First-principles data

CoO (P4_2/mmc) | r²SCAN (remark: doubtful: it relaxed to a cell whose proportions differ from the given one's by over 8%) | density of states within about 0.2 eV of the Fermi energy 0.673 states/eV per atom | mean carrier speed at the Fermi energy 1.160 10⁵ m/s | spin polarisation near the Fermi level -95.56 % | max. atomic spin moment ms 1.031 μB [measured: CoO (NaCl type, Fm-3m): ordered moment = 3.8 μB (for Co, extrapolated to 0 K)]
AlTaO4 (C2/m) | HSE | calculated Eg (direct) 6.067 eV
Sr2Ag2PAs (P-6m2) | HSE | lowest optical phonon frequency at Γ (imaginary shown as negative) 67.56 cm-1
Ta3VC2 (Pm) | N12 | average volume per atom 12.8 Å^3/atom
BaSrTe2 (P4/mmm), -2% uniaxial strain along [001] | PBEsol on HSE06 bands + spin-orbit coupling | μn (directional avg., T = 300 K) 55.03 cm²/(V s) | μe along the stress axis at 300 K 51.75 cm²/(V s) | μn (⊥ stress, avg., 300 K) 56.67 cm²/(V s) | Tr(μh)/3 at T = 300 K 40.90 cm²/(V s) | μh along the stress axis at 300 K 53.55 cm²/(V s) | mean hole mobility transverse to the applied stress at 300 K 34.57 cm²/(V s)
NbRe3 (P4_2/mmc) | PET-MAD-S 1.6 (machine-learned potential) | average volume per atom 15.6 Å^3/atom
MgHfAg4 (Cmmm), at 6 GPa | HSE (remark: without LO-TO splitting) | top zone-centre optical mode 249 cm-1
SnSi4C (Imm2) | HSE | density of states within about 0.2 eV of the Fermi energy 0.048 states/eV per atom
Ti4Mo (I4/m) | EAM (force field) (remark: without LO-TO splitting) | top zone-centre optical mode 297 cm-1
Ba4MgTe5 (R-3m) | GAM | average volume per atom 42.5 Å^3/atom
NbVMo2 (Fm-3m) | GGA-PBEsol | Debye temperature from elastic constants 404.9 K
Ga5P3Sb2 (R3m), +3% biaxial strain in the (11-20) plane | r²SCAN | average volume per atom 24.6 Å^3/atom